Formula	Symmetry	Case	Method	Work function Φ [eV]
Pt3Be2	P-3m1	(10-12) surface	r2SCAN meta-GGA	5.1
Pd₆P(0 1 2) slab	P2₁/c, #14	-	r2SCAN meta-GGA	4.8
Dy2Ir2Zn	Immm	(112) surface	r2SCAN meta-GGA	3.6
B20 FeGe(1 1 0) slab	P2₁3, #198	-	r2SCAN meta-GGA	4.8
D019 WIr₃(10-13) slab	-	-	r2SCAN meta-GGA	4.9
ScNiP	Pnma	(210) surface, no spin	DFT (PBEsol)	3.9
Ta₄GaB(1 1 1) slab	P4/mcc, #124	-	r2SCAN meta-GGA	3.8
Ti4TaIr	C2/m	(11-2) surface	r2SCAN meta-GGA	4.4
Sc₅Ge₄(1 0 0) slab	Pnma, #62	-	r2SCAN meta-GGA	3.7
CuZnZrTe3	C2/m	(10-1) surface	r2SCAN meta-GGA	4.1
La2TlIn	P4/mmm	(113) surface	r2SCAN meta-GGA	3.1
YZrRu2	P4/mmm	(111) surface	r2SCAN meta-GGA	3.5
Ti₃GaAl₂(10-10) slab	P-3m1, #164	-	r2SCAN meta-GGA	4.0
Ba₃SnN(1 1 1) slab	P4/mmm, #123	-	r2SCAN meta-GGA	2.6
ZrCoCu(3 0 1) slab	Imma, #74	-	r2SCAN meta-GGA	3.8
Ni3Sn-type ZrNi₃(10-10) slab	-	spin-unpolarized	r2SCAN meta-GGA	3.9